First-principles data

| Formula | System | Method | Remark | Adatom binding energy E$_{b}$, free-atom reference (positive = bound) [eV] |
|---|---|---|---|---|
| single Rh adatom on Si(111), with one CH3 on each top Si atom | adsorbed without reacting with the surface | r²SCAN+rVV10 | this method missed its lab check; may include a change of the surface itself; an atom lies within the surface | 4.70 |